Simulation summary

According to rev-vdW-DF2//r2SCAN+rVV10, the reaction Zr(OCH3)4* + 4 H* (on O) → Zr vacancy holding 4 H + Zr(OCH3)4(g) at a top Zr atom (originally bonded to 6 O) on ZrO2(-111) (monoclinic phase, bare surface) (periodic surface cell, 1.33 nm² in area) (remark: not checked against measurements; a state may be metastable) has a desorption energy of the volatile etch product of 3.84 eV.

According to r2SCAN+rVV10, the reaction Al(NH3)2* + 3 F* → Al vacancy + AlF3(NH3)2(g) at a top Al atom (originally bonded to 6 F) on sixfold-coordinated site on the α-AlF3 (01-12) surface (periodic surface cell, 1.92 nm² in area) (remark: not checked against measurements; a state may be metastable) has a desorption energy of the volatile etch product of 4.84 eV.

According to HSE06-D3(BJ)//r2SCAN+rVV10, the reaction Ga(NH2)* + 2 F* → Ga vacancy + GaF2(NH2)(g) at a top Ga atom (originally bonded to 5 F) on GaF3(01-12) at its fivefold site (periodic surface cell, 2.01 nm² in area) (remark: not checked against measurements) has a desorption energy of the volatile etch product of 4.92 eV.

At the r2SCAN+rVV10 level, the reaction AlCl3(en)* + 3 H* (on O) → Al vacancy holding 3 H + AlCl3(en)(g) (en = ethylenediamine) at a top Al atom (originally bonded to 3 O) on unmodified α-Al2O3(0001) surface (periodic surface cell, 1.37 nm² in area) (remark: not checked against measurements; a state may be metastable) shows a desorption energy of the volatile etch product of 3.61 eV.